Crystal, Symmetry, System, Theory, Remark, Result
PtPdAg2S4, C2/m, temperature: 300, Boltzmann equation in the hybrid HSE06, -, direction-averaged lattice thermal conductivity κ_lat at 300 K from the HSE06 phonon BTE 11.71 W/m·K; smallest principal value of the lattice thermal conductivity tensor at 300 K (HSE06) 5.67 W/m·K; ratio of the largest to the smallest principal lattice thermal conductivity at 300 K calculated with the HSE06 hybrid functional 3; mean relative phonon linewidth at 300 K (HSE06) 1.5 %; off-diagonal fraction κOD/κL at 300 K from phonon Boltzmann transport at the HSE06 level 0.81 %
V4KO10F, Cmc2_1, temperature: 300, Boltzmann equation in the hybrid HSE06, -, "direction-averaged lattice thermal conductivity κ_lat at 300 K from the HSE06 phonon BTE 1.32 W/m·K; smallest principal value of the HSE06 BTE lattice thermal conductivity tensor at 300 K 0.73 W/m·K; ratio of κL along the most conductive direction to that along the least conductive at 300 K (Boltzmann transport, HSE06) 2.22; mean relative phonon linewidth at 300 K (HSE06) 6.5 %; off-diagonal share of the phonon thermal conductivity at 300 K calculated with HSE06 50 %"
calcite-type GaBO3, -, temperature: 300, Boltzmann equation in the hybrid HSE06, -, "direction-averaged lattice thermal conductivity κ_lat at 300 K from the HSE06 phonon BTE 15.63 W/m·K; smallest principal value of the lattice thermal conductivity tensor at 300 K (HSE06) 15.5 W/m·K; ratio of κL along the most conductive direction to that along the least conductive at 300 K (Boltzmann transport, HSE06) 1.02; average phonon linewidth-to-frequency ratio at 300 K from the Boltzmann transport equation with HSE06 1.16 %; off-diagonal fraction κOD/κL at 300 K from phonon Boltzmann transport at the HSE06 level 2.58 %"
Sn2HfO6, P4_2/mnm, temperature: 300, Boltzmann equation in the hybrid HSE06, -, "direction-averaged lattice thermal conductivity κ_lat at 300 K from the HSE06 phonon BTE 25.41 W/m·K; smallest principal value of the lattice thermal conductivity tensor at 300 K (HSE06) 23.8 W/m·K; ratio of κL along the most conductive direction to that along the least conductive at 300 K (Boltzmann transport, HSE06) 1.20; average phonon linewidth-to-frequency ratio at 300 K from the Boltzmann transport equation with HSE06 0.95 %; off-diagonal fraction κOD/κL at 300 K from phonon Boltzmann transport at the HSE06 level 1.45 %"
CeHf7O16, P2, temperature: 300, Boltzmann equation in the hybrid HSE06, -, "direction-averaged lattice thermal conductivity κ_lat at 300 K from the HSE06 phonon BTE 7.17 W/m·K; smallest principal value of the HSE06 BTE lattice thermal conductivity tensor at 300 K 4.63 W/m·K; ratio of κL along the most conductive direction to that along the least conductive at 300 K (Boltzmann transport, HSE06) 1.84; average phonon linewidth-to-frequency ratio at 300 K from the Boltzmann transport equation with HSE06 1.64 %; off-diagonal fraction κOD/κL at 300 K from phonon Boltzmann transport at the HSE06 level 7.59 %"
Be4Se3S, P-43m, temperature: 300, Boltzmann equation in the hybrid HSE06, -, "direction-averaged lattice thermal conductivity κ_lat at 300 K from the HSE06 phonon BTE 70.01 W/m·K; smallest principal value of the lattice thermal conductivity tensor at 300 K (HSE06) 70.0 W/m·K; ratio of κL along the most conductive direction to that along the least conductive at 300 K (Boltzmann transport, HSE06) 1.00; average phonon linewidth-to-frequency ratio at 300 K from the Boltzmann transport equation with HSE06 0.20 %; off-diagonal fraction κOD/κL at 300 K from phonon Boltzmann transport at the HSE06 level 0.42 %"
Cs3AlO3, P21/c, temperature: 300, Boltzmann equation in the hybrid HSE06, -, "direction-averaged lattice thermal conductivity κ_lat at 300 K from the HSE06 phonon BTE 0.49 W/m·K; smallest principal value of the HSE06 BTE lattice thermal conductivity tensor at 300 K 0.36 W/m·K; ratio of κL along the most conductive direction to that along the least conductive at 300 K (Boltzmann transport, HSE06) 1.81; mean relative phonon linewidth at 300 K (HSE06) 6.8 %; off-diagonal share of the phonon thermal conductivity at 300 K calculated with HSE06 42 %"
calcite-type AlBO3, -, "temperature: 300, grain: 20", Boltzmann equation in the hybrid HSE06, -, "direction-averaged lattice thermal conductivity κ_lat at 300 K from the HSE06 phonon BTE 42.14 W/m·K; smallest principal value of the HSE06 BTE lattice thermal conductivity tensor at 300 K 40.57 W/m·K; ratio of κL along the most conductive direction to that along the least conductive at 300 K (Boltzmann transport, HSE06) 1.06; average phonon linewidth-to-frequency ratio at 300 K from the Boltzmann transport equation with HSE06 0.57 %; off-diagonal fraction κOD/κL at 300 K from phonon Boltzmann transport at the HSE06 level 1.09 %; isotropically averaged κph for 20 nm grains at 300 K at the HSE06 level 15.7 W/m·K"
MgTe, F-43m, temperature: 300, Boltzmann equation in the hybrid HSE06, -, "direction-averaged lattice thermal conductivity κ_lat at 300 K from the HSE06 phonon BTE 17.80 W/m·K; smallest principal value of the HSE06 BTE lattice thermal conductivity tensor at 300 K 17.80 W/m·K; ratio of κL along the most conductive direction to that along the least conductive at 300 K (Boltzmann transport, HSE06) 1.00; average phonon linewidth-to-frequency ratio at 300 K from the Boltzmann transport equation with HSE06 0.84 %; off-diagonal fraction κOD/κL at 300 K from phonon Boltzmann transport at the HSE06 level 0.66 %"
GaAgK2As2, Ibam, temperature: 300, Boltzmann equation in the hybrid HSE06, -, "direction-averaged lattice thermal conductivity κ_lat at 300 K from the HSE06 phonon BTE 0.81 W/m·K; smallest principal value of the HSE06 BTE lattice thermal conductivity tensor at 300 K 0.57 W/m·K; ratio of κL along the most conductive direction to that along the least conductive at 300 K (Boltzmann transport, HSE06) 1.89; average phonon linewidth-to-frequency ratio at 300 K from the Boltzmann transport equation with HSE06 5.60 %; off-diagonal fraction κOD/κL at 300 K from phonon Boltzmann transport at the HSE06 level 18.00 %"
Ni-diopside (NiCaSi2O6), -, temperature: 300, Boltzmann equation in the hybrid HSE06, without scattering by spins, "direction-averaged lattice thermal conductivity κ_lat at 300 K from the HSE06 phonon BTE 7.01 W/m·K; smallest principal value of the HSE06 BTE lattice thermal conductivity tensor at 300 K 5.36 W/m·K; ratio of κL along the most conductive direction to that along the least conductive at 300 K (Boltzmann transport, HSE06) 1.83"
Cs7Cu7O16, C2/m, temperature: 300, Boltzmann equation in the hybrid HSE06, -, "direction-averaged lattice thermal conductivity κ_lat at 300 K from the HSE06 phonon BTE 0.58 W/m·K; smallest principal value of the HSE06 BTE lattice thermal conductivity tensor at 300 K 0.49 W/m·K; ratio of κL along the most conductive direction to that along the least conductive at 300 K (Boltzmann transport, HSE06) 1.43; average phonon linewidth-to-frequency ratio at 300 K from the Boltzmann transport equation with HSE06 6.60 %; off-diagonal fraction κOD/κL at 300 K from phonon Boltzmann transport at the HSE06 level 41.42 %"
Al6Pb4O12Te, I-43m, temperature: 300, Boltzmann equation in the hybrid HSE06, -, "direction-averaged lattice thermal conductivity κ_lat at 300 K from the HSE06 phonon BTE 1.38 W/m·K; smallest principal value of the HSE06 BTE lattice thermal conductivity tensor at 300 K 1.38 W/m·K; ratio of κL along the most conductive direction to that along the least conductive at 300 K (Boltzmann transport, HSE06) 1.00; average phonon linewidth-to-frequency ratio at 300 K from the Boltzmann transport equation with HSE06 5.06 %"
Y4O4S3, Amm2, temperature: 300, Boltzmann equation in the hybrid HSE06, -, "direction-averaged lattice thermal conductivity κ_lat at 300 K from the HSE06 phonon BTE 6.54 W/m·K; smallest principal value of the HSE06 BTE lattice thermal conductivity tensor at 300 K 3.51 W/m·K; ratio of κL along the most conductive direction to that along the least conductive at 300 K (Boltzmann transport, HSE06) 2.55; average phonon linewidth-to-frequency ratio at 300 K from the Boltzmann transport equation with HSE06 1.59 %; off-diagonal fraction κOD/κL at 300 K from phonon Boltzmann transport at the HSE06 level 4.27 %"
V6Ti4TlCsO24, R-3, temperature: 300, Boltzmann equation in the hybrid HSE06, -, "direction-averaged lattice thermal conductivity κ_lat at 300 K from the HSE06 phonon BTE 1.48 W/m·K; smallest principal value of the HSE06 BTE lattice thermal conductivity tensor at 300 K 1.47 W/m·K; ratio of κL along the most conductive direction to that along the least conductive at 300 K (Boltzmann transport, HSE06) 1.02; average phonon linewidth-to-frequency ratio at 300 K from the Boltzmann transport equation with HSE06 6.10 %; off-diagonal fraction κOD/κL at 300 K from phonon Boltzmann transport at the HSE06 level 63.65 %"
WBSe3, R3m, temperature: 300, Boltzmann equation in the hybrid HSE06+D3, -, direction-averaged lattice thermal conductivity κ_lat at 300 K from the HSE06 phonon BTE 59.30 W/m·K; average phonon linewidth-to-frequency ratio at 300 K from the Boltzmann transport equation with HSE06 0.15 %; off-diagonal fraction κOD/κL at 300 K from phonon Boltzmann transport at the HSE06 level 0.14 %
Bi3YPbSi3O13, P6_3, temperature: 300, Boltzmann equation in the hybrid HSE06, -, "direction-averaged lattice thermal conductivity κ_lat at 300 K from the HSE06 phonon BTE 1.02 W/m·K; smallest principal value of the HSE06 BTE lattice thermal conductivity tensor at 300 K 1.00 W/m·K; ratio of κL along the most conductive direction to that along the least conductive at 300 K (Boltzmann transport, HSE06) 1.03; average phonon linewidth-to-frequency ratio at 300 K from the Boltzmann transport equation with HSE06 5.62 %; off-diagonal fraction κOD/κL at 300 K from phonon Boltzmann transport at the HSE06 level 57.70 %"
Ga2AgSi2AsP4, C2, "temperature: 300, grain: 50", Boltzmann equation in the hybrid HSE06, -, "direction-averaged lattice thermal conductivity κ_lat at 300 K from the HSE06 phonon BTE 12.78 W/m·K; smallest principal value of the HSE06 BTE lattice thermal conductivity tensor at 300 K 12.08 W/m·K; ratio of κL along the most conductive direction to that along the least conductive at 300 K (Boltzmann transport, HSE06) 1.13; average phonon linewidth-to-frequency ratio at 300 K from the Boltzmann transport equation with HSE06 0.72 %; off-diagonal fraction κOD/κL at 300 K from phonon Boltzmann transport at the HSE06 level 0.57 %; isotropically averaged κph for 50 nm grains at 300 K at the HSE06 level 2.9 W/m·K"
Ba2TiO4, P21/c, temperature: 300, Boltzmann equation in the hybrid HSE06, -, "direction-averaged lattice thermal conductivity κ_lat at 300 K from the HSE06 phonon BTE 1.09 W/m·K; smallest principal value of the HSE06 BTE lattice thermal conductivity tensor at 300 K 0.95 W/m·K; ratio of κL along the most conductive direction to that along the least conductive at 300 K (Boltzmann transport, HSE06) 1.38; mean relative phonon linewidth at 300 K (HSE06) 5.7 %; off-diagonal share of the phonon thermal conductivity at 300 K calculated with HSE06 35 %"
Cu3GeTaNb2O11, C2/c, temperature: 300, Boltzmann equation in the hybrid HSE06, -, direction-averaged lattice thermal conductivity κ_lat at 300 K from the HSE06 phonon BTE 3.76 W/m·K; average phonon linewidth-to-frequency ratio at 300 K from the Boltzmann transport equation with HSE06 1.99 %; off-diagonal fraction κOD/κL at 300 K from phonon Boltzmann transport at the HSE06 level 17.74 %
YBaTlSi3O9, P-1, temperature: 300, Boltzmann equation in the hybrid HSE06, -, "direction-averaged lattice thermal conductivity κ_lat at 300 K from the HSE06 phonon BTE 1.21 W/m·K; smallest principal value of the HSE06 BTE lattice thermal conductivity tensor at 300 K 1.08 W/m·K; ratio of κL along the most conductive direction to that along the least conductive at 300 K (Boltzmann transport, HSE06) 1.29; mean relative phonon linewidth at 300 K (HSE06) 2.4 %; off-diagonal fraction κOD/κL at 300 K from phonon Boltzmann transport at the HSE06 level 21.85 %"
chalcopyrite ZnSiN2, -, temperature: 300, Boltzmann equation in the hybrid HSE06, -, "direction-averaged lattice thermal conductivity κ_lat at 300 K from the HSE06 phonon BTE 53.73 W/m·K; smallest principal value of the lattice thermal conductivity tensor at 300 K (HSE06) 52.2 W/m·K; ratio of κL along the most conductive direction to that along the least conductive at 300 K (Boltzmann transport, HSE06) 1.09; average phonon linewidth-to-frequency ratio at 300 K from the Boltzmann transport equation with HSE06 0.68 %; off-diagonal fraction κOD/κL at 300 K from phonon Boltzmann transport at the HSE06 level 0.35 %"
AlGePN4, I212121, temperature: 300, Boltzmann equation in the hybrid HSE06, -, "direction-averaged lattice thermal conductivity κ_lat at 300 K from the HSE06 phonon BTE 72.78 W/m·K; smallest principal value of the HSE06 BTE lattice thermal conductivity tensor at 300 K 65.04 W/m·K; ratio of κL along the most conductive direction to that along the least conductive at 300 K (Boltzmann transport, HSE06) 1.18; average phonon linewidth-to-frequency ratio at 300 K from the Boltzmann transport equation with HSE06 0.29 %; off-diagonal fraction κOD/κL at 300 K from phonon Boltzmann transport at the HSE06 level 0.25 %"
Mg4YKSe4S2, P-3m1, temperature: 300, Boltzmann equation in the hybrid HSE06, -, "direction-averaged lattice thermal conductivity κ_lat at 300 K from the HSE06 phonon BTE 6.90 W/m·K; smallest principal value of the HSE06 BTE lattice thermal conductivity tensor at 300 K 2.14 W/m·K; ratio of κL along the most conductive direction to that along the least conductive at 300 K (Boltzmann transport, HSE06) 4.34; average phonon linewidth-to-frequency ratio at 300 K from the Boltzmann transport equation with HSE06 1.00 %; off-diagonal fraction κOD/κL at 300 K from phonon Boltzmann transport at the HSE06 level 2.00 %"